Simulation summary

At the HSE level, AlTiSiN [P6$_{3}$mc] (remark: doubtful: it includes the strain energy of another functional's geometry) shows an enthalpy of formation of -0.38 eV/atom.
According to r²SCAN, CoRh2In [Fm-3m] has a min. optical phonon freq. at Γ (imag. as negative) of 161.3 1/cm.
According to RPA@r2SCAN, ScZr$_{5}$ [P-62m] has an enthalpy of formation of -0.01 eV/atom.
According to LDA, RbRhTe$_{2}$ [P-3m1] (remark: doubtful: it includes the strain energy of another functional's geometry) has an enthalpy of formation of -0.62 eV/atom.
According to PET-OMAD-S (machine-learned potential), TiGeO$_{4}$ [I-4m2] (-1% biaxial strain in the (001) plane) has an average lattice thermal conductivity at 300 K of 17.37 W/(m·K), a 300 K lattice thermal conductivity (LTC) transverse to the c axis of 19.96 W/(m·K), a c-axis lattice thermal conductivity at 300 K of 12.18 W/(m·K) and a Tr(κ$_{L}$)/3 at 300 K with zero isotopic mass variance of 17.62 W/(m·K).
At the PET-OMat-S (machine-learned potential) level, Hg4SnS4Te [R3m] shows a cell volume per atom of 23.7 Å^3/atom.
According to GGA-PBEsol, ordered Ga$_{0.5}$Al$_{0.5}$N [P3m1] has a cell volume per atom of 10.9 Å^3/atom.
According to GGA-PBEsol, LaCo$_{2}$B$_{2}$ [I4/mmm] (at 12 GPa) has a D(E) averaged from about 0.2 eV below to about 0.2 eV above E$_{F}$ of 0.408 states/eV per atom, an orientationally averaged unscreened plasma frequency of 4.274 eV, a Drude plasma frequency for light polarized in the basal plane of 3.696 eV, an unscreened plasma frequency along c of 5.241 eV, a mean ρ$_{0}$ × λ over crystal directions of 12.30 10⁻¹⁶ Ω m² and a ρλ perpendicular to the c-axis of 15.91 10⁻¹⁶ Ω m².
At the PET-MAD-S 1.6+D3(BJ) (machine-learned potential) level, ordered LuIn$_{0.5}$Ga$_{0.5}$N$_{2}$ [Amm2] shows a G$_{H}$ of 42.21 GPa, an E$_{VRH}$ of 115.1 GPa, a Poisson's ratio ν$_{H}$ in the Hill approximation of 0.364, an isotropic aggregate V$_{P}$ of 4.868 km/s, a polycrystalline shear wave velocity of 2.254 km/s and a Debye characteristic temperature from elastic data of 308.2 K.
At the AM05 level, ordered Si$_{0.1}$Ge$_{0.9}$ [I-4m2] (+1.6% uniaxial strain along [110]) shows a computed minimum vertical band gap of 0.164 eV.
According to r²SCAN, Ba$_{3}$Sn$_{2}$O$_{7}$ [Cmmm] has a hole conductivity effective mass (directional harmonic mean) of 1.294 m₀.
At the DD-RSH-CAM level, YVS$_{4}$ [P-1] shows a computed electronic band gap of 3.05 eV.
At the PET-OMat-S (machine-learned potential) level, Mg4ZnS3Se2 [R3m] (-1% biaxial strain in the (0001) plane) shows an E$_{strain}$ of 1.528 meV per atom and a mean biaxial stress (tension positive) of -1.028 GPa.
According to LDA, Mo$_{3}$S$_{3}$Se$_{2}$Te [P3m1] (-0.8% uniaxial strain along [1-100]) has a cell volume per atom of 18.9 Å^3/atom.
At the LDA level, In2AlPSb2 [Cm] (at 1 GPa) shows a computed minimum vertical band gap of 0.362 eV.
At the DSH level, ordered In$_{0.5}$Al$_{0.5}$N [P3m1] (+1.5% uniaxial strain along [0001], other dimensions held) shows a computed electronic band gap of 1.71 eV. Measurements on In0.5Al0.5N (alloy, wurtzite, P63mc) find an optical gap of 2.56 eV (film, sputtered on sapphire, degenerate n-type 10^20-10^21 cm-3, Burstein-Moss shifted).
At the HSE level, CuAu$_{2}$InSb$_{2}$ [P-4m2] shows a D(E) averaged from about 0.2 eV below to about 0.2 eV above E$_{F}$ of 0.244 states/eV per atom.
At the GGA-PBEsol level, CaCo$_{2}$BP [I4mm] shows a ρλ perpendicular to the c-axis of 17.91 10⁻¹⁶ Ω m², a ρλ figure of merit for c-axis transport of 14.60 10⁻¹⁶ Ω m², a Poisson's ratio ν$_{H}$ in the Hill approximation of 0.174, an isotropic aggregate V$_{P}$ of 6.354 km/s, a polycrystalline shear wave velocity of 3.994 km/s and a Debye characteristic temperature from elastic data of 557.3 K.
According to r2SCAN+D3(BJ)-ATM, monoclinic ZnMoO$_{4}$ (+1.5% uniaxial strain along [001]) has an E$_{strain}$ of 1.507 meV per atom and a σ$_{uniaxial}$ (tensile > 0) of 2.990 GPa.
According to HSE, ScTiAuGa [P4mm] has a cell volume per atom of 17.5 Å^3/atom.
According to GGA-PBEsol, MgBeZn$_{2}$S$_{4}$ [R3m] has a stiffness matrix element C13 of 45.68 GPa, a stiffness matrix element C33 of 148.6 GPa, a stiffness matrix element C44 of 23.87 GPa, a Poisson's ratio ν$_{H}$ in the Hill approximation of 0.322, an isotropic aggregate V$_{P}$ of 5.976 km/s and a polycrystalline shear wave velocity of 3.061 km/s.
At the r²SCAN level, Sn$_{3}$Pb$_{5}$O$_{12}$ [P1] (+0.5% biaxial strain in the (001) plane) (remark: without LO-TO splitting) shows a maximum zone-center phonon frequency (no LO-TO splitting) of 621 1/cm.
At the HSE level, ordered Mg$_{0.5}$Zn$_{0.5}$Hf$_{0.5}$Ti$_{0.5}$N$_{2}$ [P2/m] shows a computed minimum vertical band gap of 1.918 eV.
According to HSE, ordered Mg$_{0.4}$Cd$_{0.4}$Zn$_{0.2}$Te [R3m] has a computed minimum vertical band gap of 1.967 eV.